Calculated properties

Compound & Space group & System & Theory & Remark & Result \\
\hline
ordered Mg$_{2}$Si$_{0.25}$Ge$_{0.75}$ & No. 221 & point defect $\mathrm{Bi_{Ge}}$, substituted fraction x = 1/6 & PET-OMat-S+D3(BJ) (machine-learned potential) & - & substitution energy 0.8 eV \\
LaIrRhSnP & No. 129 & - & OFR2 & - & density of states within about 0.4 eV of the Fermi level 0.470 states/eV per atom \\
La$_{3}$Ir$_{8}$In intermetallic & No. 8 & point defect $\mathrm{Ru_{Ir}}$ (site 2 of 4), substituted fraction x = 1/24 & DFT-PBEsol & - & density of states within about 0.4 eV of the Fermi level 0.936 states/eV per atom \\
Sc$_{3}$Ir$_{2}$Co intermetallic & No. 164 & - & DFT-PBEsol & - & density of states within about 0.4 eV of the Fermi level 0.360 states/eV per atom; largest spin moment on one atom 0.465 μB \\
GeSiC3 & R-3m & Al substituting for Si, 1 in 8 & DFT-PBEsol & - & substitution energy 0.8 eV \\
Nb2AsP & Pc & neutral F interstitial, 32-atom cell, from the pure elements & PET-MAD-S 1.6 (machine-learned potential) & - & formation energy -1.5 eV \\
SrAg2RhF8 & P2/m & neutral Ag vacancy, 36-atom cell, from the pure elements & SevenNet-l3i5 (machine-learned potential) & doubtful: it relaxed to a cell whose proportions differ from the given one's by over 8% & formation energy 1.3 eV \\
(101)-oriented BaAlSiF surface & No. 129 & film thickness 11.5 Å & DFT-PBEsol & - & theoretical band gap 0.0 eV \\
ordered Hf$_{0.5}$Zr$_{0.5}$Si$_{0.5}$Ge$_{0.5}$O$_{4}$ & No. 119 & - & SOGGA & - & elastic constant C44 94.72 GPa; highest zone-centre vibration of the computed cell 972.4 cm⁻¹; energy of mixing from Hf2SiGeO8 and Zr2SiGeO8 in the I-4m2 structure 0.182 meV/atom; Poisson's ratio (Hill average) 0.309; longitudinal speed of sound in a polycrystal 7.512 km/s; transverse speed of sound in a polycrystal 3.947 km/s \\
Sc6Al2PO11 & P1 & close pair & hybrid DFT (HSE06) & - & lattice constant a 8.628 Å; lattice constant b 8.801 Å; lattice constant c 8.599 Å; shortest distance between the two P atoms 2.177 Å \\
zirconium tin sulfide ZrSnS$_{4}$ & No. 11 & - & HSE06+D3 & - & theoretical band gap 1.9 eV \\
TaPt2 & Immm & neutral Ta vacancy, 27-atom cell, Ta-rich & PET-MAD-S 1.6 (machine-learned potential) & - & formation energy 3.4 eV \\
(11-20)-oriented Mn$_{4}$GaC$_{2}$As surface & No. 187 & film thickness 5.8 Å & hybrid DFT (HSE06) & doubtful: it includes the strain energy of another functional's geometry & surface energy 1.3 J/m2 \\
vanadium manganese germanide V$_{5}$Mn$_{6}$Ge & No. 65 & (010) face, film thickness 6.0 Å & DFT-PBEsol & doubtful & magnetic moment 0.4 μB/atom \\
LaHBr$_{2}$ & No. 194 & neutral point defect $\mathrm{v_{H}}$, 32-atom supercell & HSE06+D3(BJ) & - & theoretical widest gap near the Fermi level 2.915 eV; theoretical gap between filled and empty levels 1.359 eV; net spin moment of the cell 1 μB; largest spin moment on one atom 0.122 μB \\
strontium tungsten silver oxide Sr$_{2}$WAgO$_{6}$ & No. 12 & - & DFT (r2SCAN) & - & lattice constant a 10.24 Å; lattice constant b 5.562 Å; lattice constant c 5.637 Å \\
V3Mo5 & Im-3m & - & hybrid DFT (HSE06) & - & density of states within about 0.4 eV of the Fermi level 0.511 states/eV per atom \\
Y3Ag2Si4 & C2/m & (010) surface, 4.2 Å film & DFT (LDA) & doubtful: it includes the strain energy of another functional's geometry & surface energy 1.4 J/m2 \\
In$_{6}$AlAs$_{5}$Sb$_{2}$ & No. 1 & neutral point defect $\mathrm{In_{i}}$, 28-atom supercell, elemental reference states & DFT-PBEsol & doubtful & formation energy 2.2 eV \\
Ba2TiS3Se & Immm & (010) surface, 4.9 Å film & hybrid DFT (HSE06) & - & ionization potential 5.1 eV \\
Ti$_{5}$Ta intermetallic & No. 10 & - & optB88-vdW & - & density of states within about 0.4 eV of the Fermi level 1.641 states/eV per atom \\
Zr$_{4}$CoNiPt$_{2}$ intermetallic & No. 6 & - & hybrid DFT (HSE06) & - & formation energy -0.7 eV/atom \\
D022 VPd$_{3}$ & - & - & HSE12s & - & density of states within about 0.4 eV of the Fermi level 0.511 states/eV per atom; spin polarisation near the Fermi level 20.97 %; largest spin moment on one atom 2.424 μB \\
scandium nickel silicide ScNiSi$_{3}$ & No. 65 & (100) face, film thickness 7.6 Å & BEEF-vdW & doubtful: it includes the strain energy of another functional's geometry & surface energy 1.5 J/m2 \\